{"compound": "Bi2CdSn", "space_group": "I-42d", "method": "r2SCAN+rVV10", "remark": "with most of the surface rearranged", "elongation of the Wulff shape": 1.04, "flatness of the equilibrium crystal habit": 1, "Wulff area fraction of the main facet family [%]": 49, "mean surface energy of the equilibrium morphology [J m-2]": 0.448, "formation energy at a particle size of 5 nm [eV per atom]": 0.212, "equilibrium crystal shape (ECS) sphericity Ψ": 0.97}
{"compound": "KPt2S3", "space_group": "R-3m", "method": "r2SCAN+rVV10", "elongation of the Wulff shape": 1, "flatness of the equilibrium crystal habit": 3.26, "Wulff area fraction of the main facet family [%]": 56, "mean surface energy of the equilibrium morphology [J m-2]": 0.57, "formation energy at a particle size of 5 nm [eV per atom]": -0.652, "equilibrium crystal shape (ECS) sphericity Ψ": 0.75}
{"compound": "CoFeZr", "space_group": "Imma", "method": "DFT-r2SCAN", "elongation of the Wulff shape": 1.02, "flatness of the equilibrium crystal habit": 1, "Wulff area fraction of the main facet family [%]": 29, "mean surface energy of the equilibrium morphology [J m-2]": 2.32, "formation energy at a particle size of 5 nm [eV per atom]": 0.048, "equilibrium crystal shape (ECS) sphericity Ψ": 0.98}
{"compound": "CuPdSe2", "space_group": "Pmna", "method": "r2SCAN+rVV10", "elongation of the Wulff shape": 1.01, "flatness of the equilibrium crystal habit": 1.311, "Wulff area fraction of the main facet family [%]": 35, "mean surface energy of the equilibrium morphology [J m-2]": 0.63, "formation energy at a particle size of 5 nm [eV per atom]": -0.125, "equilibrium crystal shape (ECS) sphericity Ψ": 0.91}
{"compound": "CaO2V", "space_group": "R-3m", "method": "DFT-r2SCAN", "elongation of the Wulff shape": 1, "flatness of the equilibrium crystal habit": 1.02, "mean surface energy of the equilibrium morphology [J m-2]": 1.03, "formation energy at a particle size of 5 nm [eV per atom]": -2.608}
{"compound": "LuMoO4", "space_group": "C2/c", "method": "DFT-r2SCAN", "elongation of the Wulff shape": 1.06, "flatness of the equilibrium crystal habit": 1.35, "Wulff area fraction of the main facet family [%]": 22, "mean surface energy of the equilibrium morphology [J m-2]": 1.06, "formation energy at a particle size of 5 nm [eV per atom]": -2.787, "equilibrium crystal shape (ECS) sphericity Ψ": 0.927}
{"compound": "BiInSr", "space_group": "Pnma", "method": "r2SCAN+rVV10", "elongation of the Wulff shape": 1, "flatness of the equilibrium crystal habit": 1.12, "Wulff area fraction of the main facet family [%]": 39, "mean surface energy of the equilibrium morphology [J m-2]": 0.575, "formation energy at a particle size of 5 nm [eV per atom]": -0.558, "equilibrium crystal shape (ECS) sphericity Ψ": 0.93}
{"compound": "GeHgTe", "space_group": "P3m1", "method": "r2SCAN+rVV10", "elongation of the Wulff shape": 1, "flatness of the equilibrium crystal habit": 1.07, "mean surface energy of the equilibrium morphology [J m-2]": 0.383, "formation energy at a particle size of 5 nm [eV per atom]": 0.103, "equilibrium crystal shape (ECS) sphericity Ψ": 0.97}
{"compound": "F5MoTl2", "space_group": "C2/c", "method": "r2SCAN+U", "elongation of the Wulff shape": 1.75, "flatness of the equilibrium crystal habit": 1.214, "Wulff area fraction of the main facet family [%]": 37, "mean surface energy of the equilibrium morphology [J m-2]": 0.24, "formation energy at a particle size of 5 nm [eV per atom]": -2.366, "equilibrium crystal shape (ECS) sphericity Ψ": 0.85}
{"compound": "GeN4Pr6", "space_group": "Cmcm", "method": "DFT-r2SCAN", "elongation of the Wulff shape": 1.07, "flatness of the equilibrium crystal habit": 1.059, "Wulff area fraction of the main facet family [%]": 38, "mean surface energy of the equilibrium morphology [J m-2]": 0.97, "formation energy at a particle size of 5 nm [eV per atom]": -1.124, "equilibrium crystal shape (ECS) sphericity Ψ": 0.91}
{"compound": "Mg2SnTm", "space_group": "P4/mmm", "method": "r2SCAN+rVV10", "elongation of the Wulff shape": 1, "flatness of the equilibrium crystal habit": 1.208, "Wulff area fraction of the main facet family [%]": 23, "mean surface energy of the equilibrium morphology [J m-2]": 1.19, "formation energy at a particle size of 5 nm [eV per atom]": -0.233, "equilibrium crystal shape (ECS) sphericity Ψ": 0.96}
{"compound": "AsTeZr", "space_group": "Immm", "method": "r2SCAN+rVV10", "elongation of the Wulff shape": 1.22, "flatness of the equilibrium crystal habit": 1.84, "Wulff area fraction of the main facet family [%]": 64, "mean surface energy of the equilibrium morphology [J m-2]": 0.70, "formation energy at a particle size of 5 nm [eV per atom]": -0.884, "equilibrium crystal shape (ECS) sphericity Ψ": 0.80}
{"compound": "MoN2Ti", "space_group": "Pnma", "method": "DFT-r2SCAN", "elongation of the Wulff shape": 1.08, "flatness of the equilibrium crystal habit": 1.08, "Wulff area fraction of the main facet family [%]": 31, "mean surface energy of the equilibrium morphology [J m-2]": 1.807, "formation energy at a particle size of 5 nm [eV per atom]": -0.959, "equilibrium crystal shape (ECS) sphericity Ψ": 0.95}
{"compound": "MgCu2-type Zn2Zr", "method": "DFT-r2SCAN", "elongation of the Wulff shape": 1, "flatness of the equilibrium crystal habit": 1, "Wulff area fraction of the main facet family [%]": 51, "mean surface energy of the equilibrium morphology [J m-2]": 1.711, "formation energy at a particle size of 5 nm [eV per atom]": -0.157, "equilibrium crystal shape (ECS) sphericity Ψ": 0.98}
{"compound": "Bi2Pb3Se4Te2", "space_group": "R-3m", "method": "r2SCAN+rVV10", "elongation of the Wulff shape": 1, "flatness of the equilibrium crystal habit": 2.83, "Wulff area fraction of the main facet family [%]": 53, "mean surface energy of the equilibrium morphology [J m-2]": 0.27, "formation energy at a particle size of 5 nm [eV per atom]": -0.438, "equilibrium crystal shape (ECS) sphericity Ψ": 0.74}
{"compound": "Ba2Mn3O8Y", "space_group": "P4/mmm", "method": "DFT-r2SCAN", "elongation of the Wulff shape": 1, "flatness of the equilibrium crystal habit": 1.41, "mean surface energy of the equilibrium morphology [J m-2]": 1.05, "formation energy at a particle size of 5 nm [eV per atom]": -2.631}
{"compound": "Bi2CsNa5", "space_group": "Immm", "method": "r2SCAN+rVV10", "elongation of the Wulff shape": 1.05, "flatness of the equilibrium crystal habit": 1.13, "Wulff area fraction of the main facet family [%]": 22, "mean surface energy of the equilibrium morphology [J m-2]": 0.32, "formation energy at a particle size of 5 nm [eV per atom]": -0.357, "equilibrium crystal shape (ECS) sphericity Ψ": 0.94}
{"compound": "Ag2KS4Sb", "space_group": "I-42m", "method": "r2SCAN+rVV10", "elongation of the Wulff shape": 1, "flatness of the equilibrium crystal habit": 1.08, "Wulff area fraction of the main facet family [%]": 44, "mean surface energy of the equilibrium morphology [J m-2]": 0.33, "formation energy at a particle size of 5 nm [eV per atom]": -0.412, "equilibrium crystal shape (ECS) sphericity Ψ": 0.89}
{"compound": "BiNi2InO6", "space_group": "R3", "method": "r2SCAN+rVV10", "elongation of the Wulff shape": 1, "flatness of the equilibrium crystal habit": 1.03, "Wulff area fraction of the main facet family [%]": 42, "mean surface energy of the equilibrium morphology [J m-2]": 1.313, "formation energy at a particle size of 5 nm [eV per atom]": -1.212, "equilibrium crystal shape (ECS) sphericity Ψ": 0.93}
{"compound": "Ba2GeS2Te2", "space_group": "P2_1/m", "method": "r2SCAN+rVV10", "elongation of the Wulff shape": 1.05, "flatness of the equilibrium crystal habit": 1.208, "Wulff area fraction of the main facet family [%]": 37, "mean surface energy of the equilibrium morphology [J m-2]": 0.40, "formation energy at a particle size of 5 nm [eV per atom]": -1.419, "equilibrium crystal shape (ECS) sphericity Ψ": 0.88}
{"compound": "TiV2", "space_group": "I4/mmm", "method": "DFT-r2SCAN", "elongation of the Wulff shape": 1, "flatness of the equilibrium crystal habit": 1.03, "mean surface energy of the equilibrium morphology [J m-2]": 2.23, "formation energy at a particle size of 5 nm [eV per atom]": 0.251, "equilibrium crystal shape (ECS) sphericity Ψ": 0.96}
{"compound": "MgZnS2", "space_group": "P-4m2", "method": "r2SCAN+rVV10", "elongation of the Wulff shape": 1, "flatness of the equilibrium crystal habit": 1.02, "Wulff area fraction of the main facet family [%]": 65, "mean surface energy of the equilibrium morphology [J m-2]": 0.72, "formation energy at a particle size of 5 nm [eV per atom]": -1.166, "equilibrium crystal shape (ECS) sphericity Ψ": 0.911}
{"compound": "LiNb8O14", "space_group": "Pbam", "method": "DFT-r2SCAN", "remark": "with most of the surface rearranged", "elongation of the Wulff shape": 1.06, "flatness of the equilibrium crystal habit": 1.22, "Wulff area fraction of the main facet family [%]": 42, "mean surface energy of the equilibrium morphology [J m-2]": 1.099, "formation energy at a particle size of 5 nm [eV per atom]": -2.507, "equilibrium crystal shape (ECS) sphericity Ψ": 0.92}
{"compound": "TaTe4", "space_group": "P4/mcc", "method": "r2SCAN+rVV10", "elongation of the Wulff shape": 1.44, "flatness of the equilibrium crystal habit": 1, "Wulff area fraction of the main facet family [%]": 45, "mean surface energy of the equilibrium morphology [J m-2]": 0.294, "formation energy at a particle size of 5 nm [eV per atom]": -0.209, "equilibrium crystal shape (ECS) sphericity Ψ": 0.92}
{"compound": "Ruddlesden-Popper Sr2HfO4", "space_group": "I4/mmm", "method": "r2SCAN+rVV10", "elongation of the Wulff shape": 1, "flatness of the equilibrium crystal habit": 1.01, "Wulff area fraction of the main facet family [%]": 31, "mean surface energy of the equilibrium morphology [J m-2]": 1.198, "formation energy at a particle size of 5 nm [eV per atom]": -3.342, "equilibrium crystal shape (ECS) sphericity Ψ": 0.90}
{"compound": "PrPd2PtB", "space_group": "P4mm", "method": "DFT-r2SCAN", "elongation of the Wulff shape": 1, "flatness of the equilibrium crystal habit": 1.046, "mean surface energy of the equilibrium morphology [J m-2]": 1.27, "formation energy at a particle size of 5 nm [eV per atom]": -0.604, "equilibrium crystal shape (ECS) sphericity Ψ": 0.93}
{"compound": "C2NZr6", "space_group": "P4_2/mnm", "method": "DFT-r2SCAN", "elongation of the Wulff shape": 1.18, "flatness of the equilibrium crystal habit": 1, "Wulff area fraction of the main facet family [%]": 43.5, "mean surface energy of the equilibrium morphology [J m-2]": 2.10, "formation energy at a particle size of 5 nm [eV per atom]": -0.642, "equilibrium crystal shape (ECS) sphericity Ψ": 0.96}
{"compound": "AsNb3Te3", "space_group": "P6_3/m", "method": "DFT-r2SCAN", "elongation of the Wulff shape": 1, "flatness of the equilibrium crystal habit": 1.01, "Wulff area fraction of the main facet family [%]": 78, "mean surface energy of the equilibrium morphology [J m-2]": 0.67, "formation energy at a particle size of 5 nm [eV per atom]": -0.504, "equilibrium crystal shape (ECS) sphericity Ψ": 0.93}
{"compound": "O5Sr2W", "space_group": "Pnma", "method": "r2SCAN+rVV10", "elongation of the Wulff shape": 1.3, "flatness of the equilibrium crystal habit": 1.02, "Wulff area fraction of the main facet family [%]": 42, "mean surface energy of the equilibrium morphology [J m-2]": 0.95, "formation energy at a particle size of 5 nm [eV per atom]": -2.911, "equilibrium crystal shape (ECS) sphericity Ψ": 0.919}
{"compound": "AlCo3Mn2", "space_group": "Cmmm", "method": "DFT-r2SCAN", "elongation of the Wulff shape": 1.009, "flatness of the equilibrium crystal habit": 1.03, "mean surface energy of the equilibrium morphology [J m-2]": 2.43, "formation energy at a particle size of 5 nm [eV per atom]": -0.053, "equilibrium crystal shape (ECS) sphericity Ψ": 0.96}
{"compound": "S3Se2Y6", "space_group": "C2/m", "method": "DFT-r2SCAN", "elongation of the Wulff shape": 1, "flatness of the equilibrium crystal habit": 1.005, "Wulff area fraction of the main facet family [%]": 66, "mean surface energy of the equilibrium morphology [J m-2]": 0.66, "formation energy at a particle size of 5 nm [eV per atom]": -1.818, "equilibrium crystal shape (ECS) sphericity Ψ": 0.81}
{"compound": "stannite Cu2GeSe4Zn", "method": "r2SCAN+rVV10", "elongation of the Wulff shape": 1, "flatness of the equilibrium crystal habit": 1.16, "mean surface energy of the equilibrium morphology [J m-2]": 0.60, "formation energy at a particle size of 5 nm [eV per atom]": -0.318, "equilibrium crystal shape (ECS) sphericity Ψ": 0.95, "A({001})/A_total from the Wulff construction [%]": 13.4}